DFT results

cubic BN(100)/orthorhombic InGaN2(100) [wurtzite (11-20)] stack by r2SCAN+rVV10 with HSE06 band edges -> band offset VBM(BN) − VBM(InGaN2) 0.0710 eV, band offset CBM(BN) − CBM(InGaN2) 4.27 eV
Fm-3m KCl(100) on Fd-3m Ge(100) by r2SCAN+rVV10 with HSE06 band edges -> band offset VBM(KCl) − VBM(Ge) -3.95 eV, band offset CBM(KCl) − CBM(Ge) 1.97 eV
triclinic CaGe2O5(010)/rhombohedral Al2O3(01-12) stack, lattice match 2 by r2SCAN+rVV10 with HSE06 band edges -> band offset VBM(CaGe2O5) − VBM(Al2O3) -0.712 eV, band offset CBM(CaGe2O5) − CBM(Al2O3) -4.24 eV
cubic SrS(100)/cubic SrO(100) stack by r2SCAN+rVV10 with HSE06 band edges -> band offset VBM(SrS) − VBM(SrO) 0.204 eV, band offset CBM(SrS) − CBM(SrO) -1.15 eV
Fd-3m MgAl2O4(110) on Fd-3m Co3O4(110) by r2SCAN+rVV10 with HSE06 band edges -> band offset VBM(MgAl2O4) − VBM(Co3O4) -1.82 eV, band offset CBM(MgAl2O4) − CBM(Co3O4) 2.25 eV
monoclinic TaON(100)/HfO2(010) (Pbca) stack by r2SCAN+rVV10 with HSE06 band edges -> band offset VBM(TaON) − VBM(HfO2) 1.54 eV, band offset CBM(TaON) − CBM(HfO2) -1.39 eV
F-43m YNiSb(110) on I-42d CuGaS2(110) by r2SCAN+rVV10 with HSE06 band edges -> band offset VBM(YNiSb) − VBM(CuGaS2) 0.914 eV, band offset CBM(YNiSb) − CBM(CuGaS2) -0.869 eV
trigonal SrMg2Bi2(0001)/rhombohedral Al2O3(0001) stack by r2SCAN+rVV10 with HSE06 band edges -> band offset VBM(SrMg2Bi2) − VBM(Al2O3) 5.07 eV, band offset CBM(SrMg2Bi2) − CBM(Al2O3) -2.56 eV
R-3c InF3(10-14) on P2/c MgWO4(110) by r2SCAN+rVV10 with HSE06 band edges -> band offset VBM(InF3) − VBM(MgWO4) -1.71 eV, band offset CBM(InF3) − CBM(MgWO4) -0.0892 eV
cubic BAs(110)/orthorhombic BaTiO3(100) stack, lattice match 4 by r2SCAN+rVV10 with HSE06 band edges -> band offset VBM(BAs) − VBM(BaTiO3) 2.78 eV, band offset CBM(BAs) − CBM(BaTiO3) 1.02 eV
tetragonal MgF2(100)/tetragonal CuPN2(101) stack by r2SCAN+rVV10 with HSE06 band edges -> band offset VBM(MgF2) − VBM(CuPN2) -4.69 eV, band offset CBM(MgF2) − CBM(CuPN2) 1.65 eV
Pnma TaVO5(100) on P42/mnm SnO2(101) by r2SCAN+rVV10 with HSE06 band edges -> band offset VBM(TaVO5) − VBM(SnO2) 0.286 eV, band offset CBM(TaVO5) − CBM(SnO2) 0.931 eV
R-3 ZnSnF6(01-12) on P42/mnm SnO2(101) by r2SCAN+rVV10 with HSE06 band edges -> band offset VBM(ZnSnF6) − VBM(SnO2) -1.12 eV, band offset CBM(ZnSnF6) − CBM(SnO2) 2.35 eV
cubic CaS(100)/hexagonal CaAgP(10-10) stack by r2SCAN+rVV10 with HSE06 band edges -> band offset VBM(CaS) − VBM(CaAgP) -2.94 eV, band offset CBM(CaS) − CBM(CaAgP) 0.314 eV
hexagonal Li3P(0001)/hexagonal InN(0001)A stack by r2SCAN+rVV10 with HSE06 band edges -> band offset VBM(Li3P) − VBM(InN) 0.966 eV, band offset CBM(Li3P) − CBM(InN) 1.57 eV
tetragonal ZrGeO4(001)/orthorhombic NdBO3(101) stack by r2SCAN+rVV10 with HSE06 band edges (remark: 4f levels left out) -> band offset VBM(ZrGeO4) − VBM(NdBO3) -0.524 eV, band offset CBM(ZrGeO4) − CBM(NdBO3) -1.12 eV